{"formula": "tetragonal SnAlCe", "sg": "I41md", "case": "-1.6% biaxial strain in the (001) plane", "xc": "PET-OMat-S (machine-learned potential)", "energy difference ΔE with respect to the unstrained lattice [meV per atom]": 2.678, "average in-plane normal stress (+ tensile, − compressive) [GPa]": -1.101}
{"formula": "orthorhombic PbMg", "sg": "Pmma", "case": "+3% biaxial strain in the (001) plane, other dimensions held", "xc": "MACE-MPA-0 (machine-learned potential)", "remark": "doubtful", "energy difference ΔE with respect to the unstrained lattice [meV per atom]": 11.21, "average in-plane normal stress (+ tensile, − compressive) [GPa]": 2.118}
{"formula": "orthorhombic tridymite (silica)", "sg": "C2221", "case": "-1% uniaxial strain along [010]", "xc": "DFT (LDA)", "energy difference ΔE with respect to the unstrained lattice [meV per atom]": 0.311, "axial stress under uniaxial loading (tensile positive) [GPa]": -0.757}
{"formula": "monoclinic GaGeSiO6", "sg": "P2", "case": "-1.5% biaxial strain in the (010) plane", "xc": "MACE-MPA-0 (machine-learned potential)", "energy difference ΔE with respect to the unstrained lattice [meV per atom]": 1.320, "average in-plane normal stress (+ tensile, − compressive) [GPa]": -0.867}
{"formula": "tetragonal AlInP2", "sg": "P-4m2", "case": "+0.5% uniaxial strain along [110]", "xc": "MS2", "energy difference ΔE with respect to the unstrained lattice [meV per atom]": 0.116, "axial stress under uniaxial loading (tensile positive) [GPa]": 0.367}
{"formula": "orthorhombic Ge4Si", "sg": "Imma", "case": "+1.5% biaxial strain in the (001) plane", "xc": "PET-OMat-S (machine-learned potential)", "energy difference ΔE with respect to the unstrained lattice [meV per atom]": 3.617, "average in-plane normal stress (+ tensile, − compressive) [GPa]": 1.636}
{"formula": "monoclinic Ge2Si", "sg": "C2/m", "case": "+1% biaxial strain in the (010) plane", "xc": "DFT-PBEsol", "energy difference ΔE with respect to the unstrained lattice [meV per atom]": 2.378, "average in-plane normal stress (+ tensile, − compressive) [GPa]": 1.724}
{"formula": "Pb2ZrTiO6", "sg": "Amm2", "case": "+2.25% biaxial strain in the (001) plane, other dimensions held", "xc": "SevenNet-0 (machine-learned potential)", "energy difference ΔE with respect to the unstrained lattice [meV per atom]": 11.29, "average in-plane normal stress (+ tensile, − compressive) [GPa]": 5.289}
{"formula": "tetragonal AlInPSb", "sg": "P-4m2", "case": "-3% uniaxial strain along [100], other dimensions held", "xc": "DFT-PBEsol", "energy difference ΔE with respect to the unstrained lattice [meV per atom]": 8.474, "axial stress under uniaxial loading (tensile positive) [GPa]": -3.305}
{"formula": "half-Heusler PtTiGe", "sg": "F-43m", "case": "-1% biaxial strain in the (111) plane", "xc": "DFT-PBE", "energy difference ΔE with respect to the unstrained lattice [meV per atom]": 3.193, "average in-plane normal stress (+ tensile, − compressive) [GPa]": -2.879}
{"formula": "cubic boron nitride", "case": "-1.2% uniaxial strain along [110]", "xc": "MACE-MPA-0+D3(BJ) (machine-learned potential)", "energy difference ΔE with respect to the unstrained lattice [meV per atom]": 1.837, "axial stress under uniaxial loading (tensile positive) [GPa]": -8.360}
{"formula": "rhombohedral calcium cyanamide", "sg": "R-3m", "case": "+4.5% shear strain between [0001] and [1-100]", "xc": "PET-OMAD-S (machine-learned potential)", "energy difference ΔE with respect to the unstrained lattice [meV per atom]": 0.663, "shear stress [GPa]": 0.378}
{"formula": "BiFe2AlO6", "sg": "R3", "case": "-2.4% biaxial strain in the (0001) plane", "xc": "PET-OMat-S (machine-learned potential)", "energy difference ΔE with respect to the unstrained lattice [meV per atom]": 13.76, "average in-plane normal stress (+ tensile, − compressive) [GPa]": -8.128}
{"formula": "Sr2CaTi3O9", "sg": "Cmmm", "case": "+2% uniaxial strain along [010]", "xc": "DFT (LDA)", "energy difference ΔE with respect to the unstrained lattice [meV per atom]": 3.885, "axial stress under uniaxial loading (tensile positive) [GPa]": 5.703}
{"formula": "orthorhombic TaTlS3", "sg": "Pnma", "case": "+2.25% uniaxial strain along [100], other dimensions held", "xc": "PET-OMat-S (machine-learned potential)", "energy difference ΔE with respect to the unstrained lattice [meV per atom]": 1.081, "axial stress under uniaxial loading (tensile positive) [GPa]": 0.561}
{"formula": "GaIn5N6", "sg": "P3m1", "case": "+3% biaxial strain in the (11-20) plane, other dimensions held", "xc": "GFN1-xTB (tight binding)", "energy difference ΔE with respect to the unstrained lattice [meV per atom]": 16.16, "average in-plane normal stress (+ tensile, − compressive) [GPa]": 4.885}
{"formula": "trigonal Al3As2Sb", "sg": "P3m1", "case": "+1.5% shear strain between [11-20] and [1-100]", "xc": "PET-MAD-S 1.6 (machine-learned potential)", "energy difference ΔE with respect to the unstrained lattice [meV per atom]": 0.572, "shear stress [GPa]": 0.517}
{"formula": "Pb2SnSSe2", "sg": "Immm", "case": "-0.75% uniaxial strain along [100]", "xc": "DFT-PBEsol", "energy difference ΔE with respect to the unstrained lattice [meV per atom]": 0.301, "axial stress under uniaxial loading (tensile positive) [GPa]": -0.452}
{"formula": "orthorhombic GeSiO4", "sg": "Cmmm", "case": "-1% biaxial strain in the (001) plane", "xc": "rigid-ion Morse (force field)", "energy difference ΔE with respect to the unstrained lattice [meV per atom]": 2.721, "average in-plane normal stress (+ tensile, − compressive) [GPa]": -5.041}
{"formula": "orthorhombic Ga2In2P3As", "sg": "Pmm2", "case": "+2% uniaxial strain along [100]", "xc": "PET-OMAD-S (machine-learned potential)", "energy difference ΔE with respect to the unstrained lattice [meV per atom]": 2.604, "axial stress under uniaxial loading (tensile positive) [GPa]": 1.780}
{"formula": "tetragonal SnSb2Te4", "sg": "I-4m2", "case": "-3% uniaxial strain along [001], other dimensions held", "xc": "PET-OMAD-S (machine-learned potential)", "energy difference ΔE with respect to the unstrained lattice [meV per atom]": 10.01, "axial stress under uniaxial loading (tensile positive) [GPa]": -3.480}
{"formula": "orthorhombic AlCu2Ag", "sg": "Imm2", "case": "-1.6% uniaxial strain along [001]", "xc": "DFT-PBEsol", "remark": "doubtful", "energy difference ΔE with respect to the unstrained lattice [meV per atom]": 1.095}
{"formula": "Ru2Cu5Al5", "sg": "R3", "case": "-1% biaxial strain in the (0001) plane", "xc": "PET-OMat-S (machine-learned potential)", "energy difference ΔE with respect to the unstrained lattice [meV per atom]": 2.029, "average in-plane normal stress (+ tensile, − compressive) [GPa]": -2.506}
{"formula": "rutile vanadium dioxide", "sg": "P42/mnm", "case": "-2% uniaxial strain along [100]", "xc": "PET-OMat-S (machine-learned potential)", "energy difference ΔE with respect to the unstrained lattice [meV per atom]": 2.225, "axial stress under uniaxial loading (tensile positive) [GPa]": -3.468}
{"formula": "monoclinic Al2In2S5O", "sg": "C2", "case": "-2% uniaxial strain along [100]", "xc": "PET-OMAD-S+D3(BJ) (machine-learned potential)", "energy difference ΔE with respect to the unstrained lattice [meV per atom]": 2.339, "axial stress under uniaxial loading (tensile positive) [GPa]": -2.188}
{"formula": "trigonal NbZr2N3", "sg": "P-3m1", "case": "-2% biaxial strain in the (0001) plane", "xc": "PET-MAD-S 1.6 (machine-learned potential)", "energy difference ΔE with respect to the unstrained lattice [meV per atom]": 8.444, "average in-plane normal stress (+ tensile, − compressive) [GPa]": -5.525}
{"formula": "hexagonal WC", "sg": "P-6m2", "case": "-4.5% biaxial strain in the (0001) plane", "xc": "PET-OMat-S (machine-learned potential)", "energy difference ΔE with respect to the unstrained lattice [meV per atom]": 122.5, "average in-plane normal stress (+ tensile, − compressive) [GPa]": -44.23}
{"formula": "trigonal Ge3Si", "sg": "P3m1", "case": "-1% uniaxial strain along [0001]", "xc": "DFT-PBEsol", "energy difference ΔE with respect to the unstrained lattice [meV per atom]": 1.244, "axial stress under uniaxial loading (tensile positive) [GPa]": -1.714}
{"formula": "monoclinic Ga6P3As2Sb", "sg": "Cm", "case": "+1% biaxial strain in the (010) plane", "xc": "GFN1-xTB (tight binding)", "energy difference ΔE with respect to the unstrained lattice [meV per atom]": 1.866, "average in-plane normal stress (+ tensile, − compressive) [GPa]": 1.237}
{"formula": "CaZn3O4", "sg": "Amm2", "case": "-1% biaxial strain in the (010) plane", "xc": "DFT (LDA)", "energy difference ΔE with respect to the unstrained lattice [meV per atom]": 1.651, "average in-plane normal stress (+ tensile, − compressive) [GPa]": -2.040}
{"formula": "monoclinic Hg3Cd5Te8", "sg": "Pm", "case": "+3% biaxial strain in the (010) plane", "xc": "PET-OMAD-S (machine-learned potential)", "energy difference ΔE with respect to the unstrained lattice [meV per atom]": 11.32, "average in-plane normal stress (+ tensile, − compressive) [GPa]": 1.780}
{"formula": "tetragonal Ni2Pt", "sg": "I4/mmm", "case": "+1.6% uniaxial strain along [110]", "xc": "MEAM (force field)", "remark": "doubtful: it relaxed to a cell whose proportions differ from the given one's by over 8%", "energy difference ΔE with respect to the unstrained lattice [meV per atom]": 0.788, "axial stress under uniaxial loading (tensile positive) [GPa]": 1.297}